DFT results

1. LiMnF3 in C2/m, monoclinic, temperature: 300: Boltzmann equation in PET-OMat, on a structure that the potential relaxed and DFT didn't mean lattice thermal conductivity at 300 K by the Boltzmann equation in a learned potential 4.10 W/(m K), lattice thermal conductivity in its best direction at 300 K by the Boltzmann equation in a learned potential 6.00 W/(m K), lattice thermal conductivity in its worst direction at 300 K by the Boltzmann equation in a learned potential 2.72 W/(m K), ratio of the best direction's lattice thermal conductivity to the worst's at 300 K by the Boltzmann equation in a learned potential 2.21, mean lattice thermal conductivity with one isotope of each element at 300 K by the Boltzmann equation in a learned potential 4.11 W/(m K), mean width of the phonons, as a share of their frequency, at 300 K by the Boltzmann equation in a learned potential 3.56 %
2. LaScP2O2N4 in C2/c, monoclinic, temperature: 300: Boltzmann equation in PET-MAD, on a structure that the potential relaxed and DFT didn't mean lattice thermal conductivity at 300 K by the Boltzmann equation in a learned potential 7.77 W/(m K), lattice thermal conductivity in its best direction at 300 K by the Boltzmann equation in a learned potential 11.05 W/(m K), lattice thermal conductivity in its worst direction at 300 K by the Boltzmann equation in a learned potential 5.10 W/(m K), ratio of the best direction's lattice thermal conductivity to the worst's at 300 K by the Boltzmann equation in a learned potential 2.17, mean lattice thermal conductivity with one isotope of each element at 300 K by the Boltzmann equation in a learned potential 7.78 W/(m K), mean width of the phonons, as a share of their frequency, at 300 K by the Boltzmann equation in a learned potential 1.15 %
3. CuGaTe2 in P-4m2, tetragonal, temperature: 300: Boltzmann equation in PET-MAD, on a structure that the potential relaxed and DFT didn't mean lattice thermal conductivity at 300 K by the Boltzmann equation in a learned potential 14.84 W/(m K), lattice thermal conductivity in its best direction at 300 K by the Boltzmann equation in a learned potential 15.44 W/(m K), lattice thermal conductivity in its worst direction at 300 K by the Boltzmann equation in a learned potential 13.63 W/(m K), ratio of the best direction's lattice thermal conductivity to the worst's at 300 K by the Boltzmann equation in a learned potential 1.13, mean lattice thermal conductivity with one isotope of each element at 300 K by the Boltzmann equation in a learned potential 15.25 W/(m K), mean width of the phonons, as a share of their frequency, at 300 K by the Boltzmann equation in a learned potential 0.92 % [lab value: CuGaTe2 (chalcopyrite, I-42d): thermal conductivity 0.064 W/(cm K)]
4. RaPtO3 in Pnma, temperature: 300: Boltzmann equation in PET-MAD, on a structure that the potential relaxed and DFT didn't mean lattice thermal conductivity at 300 K by the Boltzmann equation in a learned potential 8.73 W/(m K), lattice thermal conductivity in its best direction at 300 K by the Boltzmann equation in a learned potential 20.92 W/(m K), lattice thermal conductivity in its worst direction at 300 K by the Boltzmann equation in a learned potential 2.60 W/(m K), ratio of the best direction's lattice thermal conductivity to the worst's at 300 K by the Boltzmann equation in a learned potential 8.05, mean lattice thermal conductivity with one isotope of each element at 300 K by the Boltzmann equation in a learned potential 8.94 W/(m K), mean width of the phonons, as a share of their frequency, at 300 K by the Boltzmann equation in a learned potential 1.44 %